Simulation summary

formula  space group  system  functional  remark  result
solid SbF3  -  molecular crystal, space group Ama2, 2 formula units per primitive cell  r2SCAN-D4//rev-vdW-DF2  the same calculation in rev-vdW-DF2 missed its lab check on differences between like compounds; the crystal's bond lengths may be wrong, to judge by measurements  electronic energy change on sublimation (no vibrational terms) 116.0 kJ/mol; Δ_subH at 298 K 112.5 kJ/mol; D4 term of the sublimation energy excluding zero-point and thermal effects 20.8 kJ/mol
wurtzite GaN  P63mc  interstitial F, charge 0, spin 1/2, about Cs symmetry, nucleus: Ga with 4 N at 1.88 to 1.95 Å, 1.88 Å from the atom with the most spin  DD-PBE0 on HSE06 geometries  this charge is never the stable one; the isotropic part lacks core polarization  ⁶⁹Ga isotropic hyperfine coupling -101 MHz; Ga-69 dipolar hyperfine constant A_dip (A∥ = A_iso + 2A_dip) 2.32 MHz
gaseous ZrCl(OH)  -  name: chloro(hydroxo)zirconium  B2GP-PLYP-D3(BJ)//ωB97X-D3(BJ)  not checked against measurements  VDE of the anion 1.05 eV
SiFI2 adsorbed on Si-terminated TaSi2(10-12)  -  -  r2SCAN+rVV10//rev-vdW-DF2  the same calculation in rev-vdW-DF2 missed its lab check; some starts fell apart, so it may be short-lived  formation energy with HF(g), SiH4(g), HI(g) and H2(g) as reference species -3.90 eV
amorphous InGaZnO_x (In/Ga/Zn molar ratio 1/2/1)  -  Ga atom (neighbours O at 1.82, 1.84, 1.86 and 1.89 Å; nearest metal Ga at 3.07 Å; 4.44 Å from the defect) at an O vacancy (charge +1; the missing O was bonded to 1 In and 2 Ga; nearest metals Ga at 1.7 Å, In at 1.8 Å, Ga at 2.8 Å, Zn at 3.3 Å and Ga at 3.4 Å)  LAK on r2SCAN geometries  a learned potential made the glass; this form is never the stable one in HSE06  N_s↑ − N_s↓ in the atom's PAW sphere 0.002 electrons; on-site p spin magnetisation within the PAW radius 0.002 electrons; n_d↑ − n_d↓ in the atom's PAW sphere 0.001 electrons
HfO2 on (001)-oriented Si  -  Hf atom (bonded to 6 O at 1.95 to 2.54 Å; 5.3 Å into the amorphous HfO2 from the interface) in a stack  HSE06 ΔSCF  atoms' shifts narrowly missed their lab check; one small model of the interface; the frozen core made Hf's shifts 21% too large in test molecules  Hf 4f binding energy shift relative to the average inside the amorphous HfO2 0.31 eV
amorphous InGaZnO_x (In/Ga/Zn molar ratio 4/2/3)  -  Ga atom (bonded to 4 O; 3.96 Å from the defect) at interstitial H (charge +1; as a hydroxyl; nearest metals Zn at 2.5 Å, Zn at 2.7 Å, Zn at 2.8 Å, In at 2.9 Å and Ga at 3.6 Å)  DFT-r2SCAN  such values missed their lab check; a learned potential made the glass  gallium-71 quadrupolar coupling C_Q -19.6 MHz; electric-field-gradient (EFG) asymmetry η 0.17
diamond cubic Si  Fd-3m  C on Si's site next to interstitial Ni, charge 0, Cs symmetry, local vibrational mode: the 3rd highest of 3 found about its light atoms  HSE06 at r2SCAN's lattice  further local modes may be missing  harmonic frequency calculated in the 64-atom host supercell with one k-point 614 cm-1
amorphous SiO2 film surface with an areal OH density of 4.1/nm²  -  WF6 adsorbed on a full inhibitor layer of (dimethylamino)trimethylsilane (bound by SiMe3(NMe2) + H* → SiC3H9* + C2H7N; 2.8 per nm²), less one molecule per cell,, 1.45 nm² cell  transition-state theory on optB88-vdW//r2SCAN+rVV10  not checked against measurements; one patch of a glass that a learned potential made; the slab has a lower form; with estimated vibrations  250 °C rate constant for desorption as the intact molecule, as log10(k/s⁻¹) 12.0; 400 °C rate constant for desorption as the intact molecule, as log10(k/s⁻¹) 12.8
amorphous In-Ga-Zn oxide (In:Ga:Zn = 3:1:1)  -  O atom (bonded to 2 In and 1 Ga; 2.41 Å from the defect) at interstitial H (charge -1; as a hydroxyl; nearest metals Ga at 2.3 Å, In at 2.5 Å, In at 2.5 Å, In at 2.8 Å and Ga at 2.9 Å)  DFT-r2SCAN  not checked against measurements; a learned potential made the glass; it may ionize in a larger cell; metals trap two of the electrons, and in HSE06 such forms are almost never as stable as charge +1; includes a lasting rearrangement of the glass; without the cell's charged background, about 0.2 eV higher per unit of positive charge; with the core hole its sign may differ  initial-state chemical shift of the O 1s binding energy from its mean in the defect-free film -0.11 eV; initial-state oxygen 1s core-electron binding energy minus that of the same atom without the defect 0.00 eV
free-standing SnO2 in the rutile structure (P42/mnm, (100) slab, thickness = 6 cation layers)  -  2×1 cell, with 1 × (O replaced by 2 Cl) on each face per 30 Å² cell  r2SCAN+rVV10  not checked against measurements  surface excess stress parallel to the cell edge of length 6.40 Å (positive values indicate tension) -1.02 N/m; tension-positive surface stress at right angles to the cell's 6.40 Å side -1.01 N/m; magnitude of the shear component of the surface stress along the 6.40 Å axis 0.00 N/m
β-Ga2O3  C2/m  interstitial Cu  r2SCAN with HSE06 band edges  a lower state may be missing  ZPL (e⁻ capture at q = +2) 2.90 eV; Franck-Condon shift d_FC for capture of an electron by a center of charge +2 1.07 eV; mean phonon energy ħω for electron capture at q = +2 57 meV; Huang–Rhys factor S (lower bound, electron capture, q = +2) 18.7; classical NMP barrier (e⁻ capture, initial charge state +2) 0.78 eV; emission linewidth at 300 K for electron capture by the +2 charge state 0.65 eV
AlN(0001) fully covered by NH2 and NH3 in a 3:1 ratio, one per top Al site  -  reaction N-H* + Ru(EtCp)2 → N-Ru(EtCp)* + EtCpH (Ru(EtCp)2 = bis(ethylcyclopentadienyl)ruthenium), 1.00 nm² cell, gas at 10 Pa  transition-state theory on optB88-vdW//r2SCAN+rVV10  r2SCAN+rVV10 missed its lab check on sticking probabilities; a lower path may exist; crowded by its periodic images; the polar slab has an unscreened field  log10 of the site-normalised net rate (s⁻¹) at 150 °C, parallel reactions not considered -28.2; log10 of the site-normalised net rate (s⁻¹) at 250 °C, parallel reactions not considered -23.0; log10 of the site-normalised net rate (s⁻¹) at 350 °C, parallel reactions not considered -19.3; log10 of the site-normalised net rate (s⁻¹) at 450 °C, parallel reactions not considered -16.7
amorphous InGaZnO4  -  O atom (bonded to 3 In; 3.16 Å from the defect) at an O vacancy (charge +2; the missing O was bonded to 3 In and 1 Ga; nearest metals Ga at 2.2 Å, In at 2.2 Å, In at 2.3 Å, In at 2.6 Å and Ga at 3.4 Å)  HSE06 on r2SCAN geometries  such values missed their lab check; a learned potential made the glass  oxygen-17 quadrupolar coupling C_Q 4.44 MHz
dicobalt hexacarbonyl tert-butylacetylene adsorbed on bare monoclinic ZrO2(-111)  -  coverage 0.75 per nm², intact  ωB97M-V//r2SCAN+rVV10  not checked against measurements; at best metastable, as a reacted form is lower in r2SCAN+rVV10  adsorbate binding energy E_b (more negative = stronger binding) -1.75 eV
RuCp2 adsorbed on Ru(10-15)  -  -  RPBE//rev-vdW-DF2  the same calculation in rev-vdW-DF2 missed its lab check on binding energies; some starts fell apart, so it may be short-lived  adsorption Gibbs free energy ΔG_ads(T, p) at T = 200 °C and p = 10 Pa, harmonic approximation 0.49 eV; adsorption Gibbs free energy ΔG_ads(T, p) at T = 300 °C and p = 10 Pa, harmonic approximation 0.75 eV; adsorption Gibbs free energy ΔG_ads(T, p) at T = 400 °C and p = 10 Pa, harmonic approximation 1.00 eV